N12 run on HgCu2SiSe4 (space group I-42m), point defect Si_Cu (q = 0), periodic cell with 32 atoms finished: calculated maximum gap around the Fermi energy = 0.224 eV, calculated HOMO-LUMO gap = 0.000 eV
MS0 run on Zr3N (space group R-3c), point defect V_N (q = 0), 32-atom host supercell, N-rich regime (remark: doubtful: it includes the strain energy of another functional's geometry) finished: formation energy = 3.86 eV
optB86b-vdW run on Al3In5Sb8 (space group Amm2), point defect Sn_Sb (site 4 of 6), 1/16 substitution finished: calculated HOMO-LUMO gap = 0.000 eV
GGA-PBEsol run on WPd3, (100) film, about 9 Å thick ({0001} on the underlying hexagonal axes), with Au for the outermost Pd finished: mean nearest-neighbour distance = 2.653 Å, z_max − z_min of the atomic positions = 7.156 Å, first-neighbor distance from a substitutional site to the film's host atoms = 2.706 Å
r²SCAN run on CuAg8 (space group C2/m), (100)-oriented surface, d_slab = 8.7 Å finished: work function φ = 4.32 eV
r²SCAN run on Hf2CuZn6 (space group P-3m1), neutral Zn-on-Hf antisite, 27-atom cell finished: average outward breathing displacement of the defect's nearest neighbours = 0.007 Å, largest displacement of a host atom = 0.159 Å
r²SCAN run on RhRu5 (space group C2/m), point defect V_Rh (q = 0), 36-atom host supercell, Rh-rich regime finished: formation energy = 2.51 eV
GGA-PBEsol run on RuThSi3 (space group I4mm) finished: density of states within about 0.4 eV of the Fermi energy = 0.392 states/eV per atom
r²SCAN run on rock-salt ZrN (space group Fm-3m), Y substituting for Zr, 1 in 16 finished: density of states within about 0.4 eV of the Fermi energy = 0.309 states/eV per atom
vdW-DF-C09 run on ZrMnPt2 (space group I-4m2), (100) surface, 3.9 Å film (remark: doubtful: it includes the strain energy of another functional's geometry) finished: γ_surf = 2.45 J/m^2
LDA run on Ga5Hf2 (space group P4/mbm) finished: density of states within about 0.4 eV of the Fermi energy = 0.483 states/eV per atom
LDA run on Zr3PtNiAuZn3 (space group P3), neutral Au-on-Zr antisite, 27-atom cell finished: density of states within about 0.4 eV of the Fermi energy = 0.614 states/eV per atom
r²SCAN run on V9W (space group P21/m), (010) surface, 6.3 Å film finished: mean nearest-neighbour distance = 2.524 Å, separation of the film's two opposite outermost atomic planes = 4.209 Å, minimum distance between any two atoms = 2.501 Å
GGA-PBEsol run on Y3Ru2In (space group P4/mmm), (101) surface, 9.8 Å film finished: density of states within about 0.2 eV of the Fermi energy = 0.620 states/eV per atom
r2SCAN+SOC run on Ag8Rh (space group I4/mmm) (remark: doubtful: it includes the strain energy of another functional's geometry) finished: formation energy from the elements = 0.08 eV per atom
mBEEF run on HfMoSi4 (space group P4/mmm), (110) surface, 9.1 Å film finished: density of states within about 0.2 eV of the Fermi energy = 0.474 states/eV per atom